First-principles data

Cu₄AuZn₅ in No. 123 by DFT-r2SCAN => real part ε_1 of the complex permittivity for 633 nm light -14, imaginary relative permittivity (2nk) at 633 nm 2.4
Sc₆As₃P₂S in No. 12 by DFT-r2SCAN => stiffness matrix element C46 -7.9 GPa
ScVB3 in Cmcm by DFT-r2SCAN => absolute value of eQV_zz/h at the vanadium nucleus 5.95 MHz, highest NQR transition frequency for V 1.18 MHz
Sr2Pt4InAs3 in P-4m2 by DFT-r2SCAN => density of states at the Fermi energy including spin-orbit interaction 0.52 per eV per atom